DFT results

Compound, Space group, System, Method, Remark, Result
α-Al2O3, -, "nitrogen interstitial defect, charge +1, spin 1, about C1 symmetry, nucleus: O with 4 Al at 1.84 to 2.01 Å, 2.57 Å from the atom with the most spin", r2SCAN on HSE06 geometries, "a lower, rearranged state exists; the ground state is unsure; in a test radical the isotropic part was over 25% off the all-electron value", ¹⁷O A_iso -7.61 MHz; ¹⁷O anisotropic HFCC A_aniso (A∥ = A_iso + 2A_aniso) -3.69 MHz
alpha-quartz SiO2, "P3_221, no. 154", "nitrogen–magnesium defect pair (N_{O}–Mg_{Si}), charge +1, spin 1, about C1 symmetry, nucleus: O with 2 Si at 1.60 to 1.64 Å, 2.82 Å from the atom with the most spin", r2SCAN on HSE06 geometries, in a test radical the isotropic part was over 25% off the all-electron value, ¹⁷O A_iso -4.00 MHz; ¹⁷O anisotropic HFCC A_aniso (A∥ = A_iso + 2A_aniso) -0.88 MHz
ordered Hf0.5Zr0.5O2, "Pc, no. 7", "silicon-for-hafnium substitution, polar orthorhombic phase, Hf and Zr in alternate (001) planes, charge -1, spin 1/2, about C1 symmetry, nucleus: O with 1 Si at 1.70 Å, 1 Hf at 2.11 Å and 1 Zr at 2.26 Å, 1.7 Å from the atom with the most spin", DD-PBE0 on HSE06 geometries, -, ¹⁷O A_iso -51.8 MHz; ¹⁷O anisotropic HFCC A_aniso (A∥ = A_iso + 2A_aniso) -7.68 MHz; ¹⁷O NQCC 3.17 MHz; N↑ − N↓ in the atom's Voronoi cell 0.049 electrons
baddeleyite-type HfO2, -, "ruthenium-for-hafnium substitution, charge 0, spin 1, about C1 symmetry, nucleus: O with 1 Ru at 1.92 Å and 2 Hf at 2.07 to 2.16 Å, 1.92 Å from the atom with the most spin", PBEsol on HSE06 geometries, -, ¹⁷O A_iso -2.31 MHz; ¹⁷O anisotropic HFCC A_aniso (A∥ = A_iso + 2A_aniso) -6.47 MHz; ¹⁷O NQCC -3.97 MHz; N↑ − N↓ in the atom's Voronoi cell 0.125 electrons
tetragonal SrTiO3, I4/mcm, "vacancy of O next to a vacancy of Ti, charge -1, spin 1/2, on the O site with 4 Sr and 2 Ti at a mean 2.49 Å, about C1 symmetry, nucleus: O with 2 Ti at 1.89 to 2.05 Å and 2 Sr at 2.73 Å, 5.04 Å from the atom with the most spin", r2SCAN on HSE06 geometries, this charge is never the stable one; some of the distortion may be the host's own; in a test radical the isotropic part was over 25% off the all-electron value, ¹⁷O A_iso -5.33 MHz; ¹⁷O anisotropic HFCC A_aniso (A∥ = A_iso + 2A_aniso) -4.36 MHz
bixbyite In2O3, Ia-3, "Si on In's site next to interstitial O, charge 0, spin 1/2, on the In site with 6 O at a mean 2.19 Å, about C1 symmetry, nucleus: O with 1 Si at 1.62 Å and 1 In at 2.47 Å, part of the defect, 2.09 Å from the atom with the most spin", DD-PBE0 on HSE06 geometries, this charge is never the stable one, ¹⁷O A_iso -132 MHz; ¹⁷O anisotropic HFCC A_aniso (A∥ = A_iso + 2A_aniso) -46.6 MHz; N↑ − N↓ in the atom's Voronoi cell 0.279 electrons
monoclinic Ga2O3, -, "nickel-for-gallium substitution, charge 0, spin 1/2, on the Ga site with 6 O at a mean 2.00 Å, about C1 symmetry, nucleus: O with 3 Ga at 1.88 to 2.12 Å and 1 Ni at 1.97 Å, 1.97 Å from the atom with the most spin", DD-PBE0 on HSE06 geometries, -, ¹⁷O A_iso -14.8 MHz; ¹⁷O anisotropic HFCC A_aniso (A∥ = A_iso + 2A_aniso) -0.46 MHz; ¹⁷O NQCC -3.09 MHz; N↑ − N↓ in the atom's Voronoi cell -0.006 electrons
sinoite (Si2N2O), -, "vacancy–oxygen defect pair (V_{Si}–O_{N}), charge 0, spin 1/2, about C1 symmetry, nucleus: O with 2 Si at 1.62 to 1.64 Å, 3.56 Å from the atom with the most spin", PBEsol on HSE06 geometries, -, ¹⁷O A_iso -19.1 MHz; ¹⁷O anisotropic HFCC A_aniso (A∥ = A_iso + 2A_aniso) -3.36 MHz; ¹⁷O NQCC -5.41 MHz; N↑ − N↓ in the atom's Voronoi cell 0.021 electrons
ZnGaInO4, "P2/m, no. 10", "nitrogen–gallium defect pair (N_{O}–Ga_{Zn}), Ga and Zn ordered in rows, charge +1, spin 1/2, on the O site with 2 Ga and 2 Zn at a mean 2.03 Å, about Cs symmetry, nucleus: O with 2 Ga at 1.89 to 2.17 Å and 2 Zn at 1.96 to 1.99 Å, 2.79 Å from the atom with the most spin, mean of 2 alike", r2SCAN on HSE06 geometries, in a test radical the isotropic part was over 25% off the all-electron value, ¹⁷O A_iso -10.3 MHz; ¹⁷O anisotropic HFCC A_aniso (A∥ = A_iso + 2A_aniso) -6.08 MHz
monoclinic ZrO2, "P2_1/c, no. 14", "chlorine-for-oxygen substitution, charge +2, spin 1/2, on the O site with 3 Zr at a mean 2.09 Å, about C1 symmetry, nucleus: O with 3 Zr at 2.06 to 2.15 Å, 2.66 Å from the atom with the most spin", r2SCAN on HSE06 geometries, this charge is never the stable one; in a test radical the isotropic part was over 25% off the all-electron value, ¹⁷O A_iso -6.92 MHz; ¹⁷O anisotropic HFCC A_aniso (A∥ = A_iso + 2A_aniso) -7.51 MHz
wurtzite ZnO, -, "vacancy–lithium defect pair (V_{Zn}–Li_{Zn}), charge -2, spin 1/2, about C1 symmetry, nucleus: O with 2 Zn at 1.97 Å and 1 Li at 1.98 Å, with the most spin", DFT-HSE06, -, ¹⁷O A_iso -52.5 MHz; ¹⁷O anisotropic HFCC A_aniso (A∥ = A_iso + 2A_aniso) -133 MHz; ¹⁷O NQCC -14.6 MHz; asymmetry parameter η 0.25; N↑ − N↓ in the atom's Voronoi cell 0.914 electrons; N_s↑ − N_s↓ in the atom's PAW sphere 0.013 electrons
rutile TiO2, P42/mnm, "vacancy of O, charge 0, spin 1, about C1 symmetry, nucleus: O with 3 Ti at 1.87 to 2.03 Å, 2.03 Å from the atom with the most spin, the higher in isotropic coupling's size of 2 such", r2SCAN on HSE06 geometries, in a test radical the isotropic part was over 25% off the all-electron value, ¹⁷O A_iso 1.91 MHz; ¹⁷O anisotropic HFCC A_aniso (A∥ = A_iso + 2A_aniso) -0.92 MHz